First-principles data

r²SCAN predicts that Cd4ZnSeTe4 (I-4m2) has a mean atomic volume of 32.5 Å³ per atom.
HSE06 predicts that LiYPdPb (No. 216) has a calculated minimum direct band gap of 0.938 eV.